| Compound | Theory | Minimum adsorbate–surface Ti–N distance [Å] | Shortest Ti-Ti bond length at the adsorbate/surface interface [Å] | Minimum adsorbate–surface O–Ti distance [Å] | Minimum adsorbate–surface N–Ti distance [Å] | r(C–C) within the adsorbate [Å] | Length of the longest Ti-O bond within the adsorbed species [Å] |
|---|---|---|---|---|---|---|---|
| Ti(CH3CH(CH3)O)2(NH) adsorbed on N/Ti-terminated TiN(100) | rev-vdW-DF2 | 1.95 | 2.75 | 2.14 | 2.16 | 1.52 | 1.95 |